We ran transition-state theory on rev-vdW-DF2//r²SCAN+rVV10 (no better than guessing on published processes) on the initial uptake of tetrakis(tert-butoxo)hafnium after the inhibitor 3-hexyne (100 Pa; a full layer wherever it stays) on Cu(111) (clean) vs. a-HfO2 (6.7 OH nm⁻²) (precursor supplied at 10 Pa) (remark: this method missed its lab check on sticking probabilities; first steps on ideal surfaces, not a film's selectivity; one patch of a glass that a learned potential made; this approach missed its lab check on selectivity; uptake on Cu(111) is rough) and found that its lg of the substrate-to-substrate uptake rate ratio, Cu(111) divided by HfO2, T = 150 °C is -5.1 and its lg of the substrate-to-substrate uptake rate ratio, Cu(111) divided by HfO2, T = 250 °C is -25.0.